Calculated properties

| compound | functional | result |
|---|---|---|
| PbI$_{2}$ (0001) (P6$_{3}$mc) [4H polytype] with an Ir$_{2}$P (111) (Fm$\bar{3}$m) overlayer | r2SCAN+rVV10 | shortest film–substrate distance 2.67 Å; interface dipole -0.25 eV |
| AlSb (110) (F$\bar{4}$3m) with a VIr$_{3}$ (110) (Pm$\bar{3}$m) overlayer | r2SCAN+rVV10 | shortest film–substrate distance 2.44 Å; interface dipole 0.17 eV |
| InAs (110) (F$\bar{4}$3m) with a NdTe (100) (Fm$\bar{3}$m) overlayer | r2SCAN+rVV10 | shortest film–substrate distance 2.94 Å; interface dipole -0.98 eV |
| CuBSe$_{2}$ (110) (I$\bar{4}$2d) with a Hf$_{3}$Ge$_{2}$ (110) (P4/mbm) overlayer | r2SCAN+rVV10 | shortest film–substrate distance 2.11 Å; interface dipole -0.24 eV |
| Ba$_{3}$SiO$_{5}$ (112) (I4/mcm) with an Ag (111) (Fm$\bar{3}$m) overlayer | r2SCAN+rVV10 | shortest film–substrate distance 2.38 Å; interface dipole 1.98 eV |
| I-4 Ni3P(110) on P4mm PbTiO3(100) | r2SCAN+rVV10 | shortest film–substrate distance 1.95 Å; interface dipole 0.62 eV |
| La$_{2}$Hf$_{2}$O$_{7}$ (110) (Fd$\bar{3}$m) with a LiTl (110) (Pm$\bar{3}$m) overlayer | r2SCAN+rVV10 | shortest film–substrate distance 1.85 Å; interface dipole 1.16 eV |
| P-6m2 TaN(10-11) on R-3m Bi2Te3(0001) | r2SCAN+rVV10 | shortest film–substrate distance 2.82 Å |
| InGaP$_{2}$ (112) (P$\bar{4}$m2) [zincblende (110)] with a MgAu (110) (Pm$\bar{3}$m) overlayer | r2SCAN+rVV10 | shortest film–substrate distance 2.50 Å; interface dipole -0.46 eV |
| Fm-3m NbN(100) on I41/amd YPO4(110) | r2SCAN+rVV10 | shortest film–substrate distance 2.32 Å; interface dipole -0.30 eV |
| La$_{2}$SiO$_{5}$ (010) (P2$_{1}$/c) with a ZrB$_{2}$ (10$\bar{1}$1) (P6/mmm) overlayer | r2SCAN+rVV10 | shortest film–substrate distance 1.54 Å; interface dipole 1.43 eV |
| Sr$_{2}$TiO$_{4}$ (001) (I4/mmm) with a WC (10$\bar{1}$0) (P$\bar{6}$m2) overlayer | r2SCAN+rVV10 | shortest film–substrate distance 2.83 Å; interface dipole 1.72 eV |
| LaSF (001) (P4/nmm) with a C (0001) (P6$_{3}$/mmc) overlayer | r2SCAN+rVV10 | shortest film–substrate distance 3.57 Å; interface dipole -0.34 eV |
| I-42d MgGeAs2(100) on I-42d ZnGeAs2(100), fit 2 | r2SCAN+rVV10 | shortest cross-interface distance d$_{min}$ 2.40 Å |
| Sb$_{2}$S$_{3}$ (100) (Pnma) with a NbRu (101) (P4/mmm) overlayer | r2SCAN+rVV10 | shortest film–substrate distance 2.35 Å; interface dipole -0.19 eV |
| In$_{4}$Se$_{3}$ (010) (Pnnm) with a NbN (10$\bar{1}$0) (P$\bar{6}$m2) overlayer | r2SCAN+rVV10 | shortest film–substrate distance 2.61 Å; interface dipole 0.53 eV |